With DFT (LDA), we obtain for monoclinic GeMoSi5W2 (space group Cm, #8) ((001) plane strained biaxially by +1.5%, remaining dimensions unchanged) (remark: doubtful) a density of electronic states g(E) within roughly 0.2 eV on either side of the Fermi level of 0.118 states/eV per atom. With DFT-PBE, we obtain for orthorhombic Fe3Co2Ni intermetallic (space group Cmmm, #65) a density of electronic states g(E) within roughly 0.2 eV on either side of the Fermi level of 1.010 states/eV per atom, a spin polarisation in the vicinity of the Fermi level of -72.10 % and a largest atomic spin magnetic moment of 2.745 μB. Calculations on cubic W6PtAl intermetallic (space group Pm-3, #200) (+1% biaxial strain parallel to (001)) with revPBE yield a density of electronic states g(E) within roughly 0.2 eV on either side of the Fermi level of 0.445 states/eV per atom. With DFT-r2SCAN, we obtain for tetragonal ordered Ta2.5Nb0.5Sb (space group P-4m2, #115) ((001) plane strained biaxially by +2%, remaining dimensions unchanged) a density of electronic states g(E) within roughly 0.2 eV on either side of the Fermi level of 0.366 states/eV per atom, a strain energy per atom of 20.90 meV/atom and an avg. in-plane stress (+ = tension) of 8.761 GPa. With DFT-PBEsol, we obtain for WTi2 (space group I4/mmm) a density of electronic states g(E) within roughly 0.2 eV on either side of the Fermi level of 1.704 states/eV per atom and an average Fermi velocity of 2.748 10⁵ m/s. Calculations on Ti2SiGe (space group Pmmm) (+3% biaxial strain in the (001) plane, other dimensions held) with DFT (LDA) yield a density of electronic states g(E) within roughly 0.2 eV on either side of the Fermi level of 0.585 states/eV per atom and an avg. in-plane stress (+ = tension) of 9.310 GPa. With AM05, we obtain for B2 MoTa a density of electronic states g(E) within roughly 0.2 eV on either side of the Fermi level of 0.595 states/eV per atom. With DFT-PBEsol, we obtain for NbGeSb (space group P4/nmm) (-1.5% uniaxial strain along [110]) a density of electronic states g(E) within roughly 0.2 eV on either side of the Fermi level of 0.249 states/eV per atom, a strain energy per atom of 3.621 meV/atom and a uniaxial stress (tension positive) of -4.246 GPa.